Simulation summary

Crystal	Symmetry	System	Method	Result
tetragonal Tl2SBr5Cl	I4mm, No. 107	-	DFT-PBEsol	maximum phonon frequency at Γ (simulation cell) 311.2 cm⁻¹
orthorhombic B3AlN3As	Amm2, No. 38	under 1.5 GPa	SevenNet-l3i5 (machine-learned potential)	lowest q = 0 optical phonon frequency ν_opt (minus sign if imaginary) -289.4 cm⁻¹